First-principles data

1. H-terminated Ge(111) (one H per surface Ge atom), etch step (*Ge)GeHCl2 → *GeH + GeCl2(g) (GeCl2 leaving), 1.25 nm² slab model: transition-state theory on rev-vdW-DF2//r2SCAN+rVV10 (remark: r2SCAN+rVV10 missed its lab check on barriers) common logarithm of the barrier-crossing rate coefficient in s⁻¹ at 25 °C -10.8, common logarithm of the barrier-crossing rate coefficient in s⁻¹ at 250 °C -0.7, common logarithm of the barrier-crossing rate coefficient in s⁻¹ at 600 °C 4.8
2. OH-terminated α-cristobalite SiO2(101), 4.9 single SiOH/nm², reaction Hf-O-H* + ZrCl4 → Hf-O-ZrCl3* + HCl (next cycle's ligand exchange; following O-H* + HfCl4 → O-HfCl3* + HCl and then O-HfCl3* + H2O → O-HfCl2(OH)* + HCl and then O-HfCl2(OH)* + H2O → O-HfCl(OH)2* + HCl and then O-HfCl(OH)2* + H2O → O-Hf(OH)3* + HCl; the grafted Hf is bonded to one O and one OH of the surface), lateral cell area of 1.63 nm²: transition-state theory on RPBE//r2SCAN+rVV10 (remark: r2SCAN+rVV10 missed its lab check on barriers; a lower path may exist) log10 k (s⁻¹) for barrier crossing from the adsorbed state, 100 °C -1.3, log10 k (s⁻¹) for barrier crossing from the adsorbed state, 200 °C 1.7, log10 k (s⁻¹) for barrier crossing from the adsorbed state, 300 °C 3.6, log10 k (s⁻¹) for barrier crossing from the adsorbed state, 400 °C 5.0
3. H-saturated Si(100)-2×1 (two H per dimer, one on each Si), reaction Si-H* + Sn(iPr)(NMe2)3 → Si-Sn(iPr)(NMe2)2* + HNMe2 (ligand exchange on a hydrogen-ended surface), lateral cell size 1.18 nm²: transition-state theory on rev-vdW-DF2//r2SCAN+rVV10 (remark: not checked against measurements) log10 k for the surface reaction of the adsorbed reactant (k in s⁻¹, 100 °C) 9.0, log10 k for the surface reaction of the adsorbed reactant (k in s⁻¹, 200 °C) 9.8, log10 k for the surface reaction of the adsorbed reactant (k in s⁻¹, 300 °C) 10.3, log10 k for the surface reaction of the adsorbed reactant (k in s⁻¹, 400 °C) 10.6